{"formula": "m-hafnium oxide", "case": "Sr_Hf–Cuᵢ center, charge 0, spin 1/2, about C1 symmetry, nucleus: Hf with 7 O at 2.04 to 2.24 Å and 1 Cu at 2.55 Å, 2.55 Å from the atom with the most spin", "xc": "HSE06", "remark": "hardly checked against measurements for such a metal; the isotropic part lacks core polarization", "isotropic ¹⁷⁷Hf hyperfine coupling a [MHz]": -5.69, "axial ¹⁷⁷Hf hyperfine coupling b (A∥ = a + 2b) [MHz]": -0.29}